formula  symmetry  system  theory  remark  result
amorphous multicomponent oxide with In, Ga and Zn cations in a mole ratio of 5:1:6  -  In atom (bonded to 5 O at 2.10 to 2.35 Å), defect-free, melt-quenched sample 7  r2SCAN with semicore states  such values missed their lab check, which had only other elements; a learned potential made the glass  C_Q(¹¹⁵In) -238 MHz
near-interfacial O vacancy in the Al$_{2}$O$_{3}$/InAs(001) heterostructure (In-terminated substrate)  -  InAs side of interface 2 between the lower cation-terminated InAs(001) surface and Al$_{2}$O$_{3}$, depth 0.2 Å, site bonded to 1 Al and 2 In  r²SCAN  one site in one model; shallow levels aren't counted; includes a wider rearrangement of the stack  q (E$_{VBM}$ ≤ E$_{F}$ ≤ E$_{CBM}$, InAs) 2 e
hydroxyl-covered monoclinic ZrO$_{2}$($\bar{1}$11) with a bridging OH density of 4.5 × 10¹⁴ cm⁻²  -  C atom (in C2H6NZr; bonded to 3 H and N; one of 2 alike) of the adsorbed product of the step O-H* + (O)2Zr(NMe2)2* → (O)3Zr(NMe2)* + HNMe2 (earlier: Zr(NMe2)4 binds at O-H and loses NMe2 as HNMe2, then the grafted group loses NMe2 as HNMe2 to another O-H), surface coverage 0.75 nm⁻²  HSE06 ΔSCF on r2SCAN+rVV10 geometries  not checked against measurements; the product may have lower forms  C 1s XPS binding-energy shift referenced to the 8-atom mean for C bonded to 3 H and N in gaseous Zr[N(CH3)2]4 -0.86 eV
diamond cubic silicon  Fd$\bar{3}$m  Sn$_\text{Si}$–F$_\text{i}$ center, total spin moment of 1 μB in the 0 charge state and 0 μB in the -1 charge state, with a metastable structure in the 0 charge state  r²SCAN  one charge is never the lowest (negative U); such energies were too low in their lab check  photon energy of vertical emission on electron capture at charge 0, if radiative 0.53 eV; vertical photoionisation energy for hole release from charge state 0 0.25 eV